solid Al(C9H16NO2)3 (C9H16NO2 has SMILES CCOCCN=C(C)C=C(C)[O-]) (hypothetical molecular crystal isostructural with its gallium counterpart, space group P21/c, 4 formula units per primitive cell) was studied in rev-vdW-DF2, where its Al-O bond length (avg.) equals 1.886 Å, its Al-N bond length (avg.) equals 2.052 Å, its shortest intermolecular H···H distance equals 2.11 Å, its closest intermolecular C···H contact equals 2.75 Å and its closest intermolecular O···H contact equals 2.48 Å.